Task: estimate the hybrid DFT (HSE06) result for Al2In2Au2AgCuTe8 (C2).
Answer: energy of mixing from CuAuInAlTe4 and AgAuInAlTe4 in the I-4 structure 2.504 meV/atom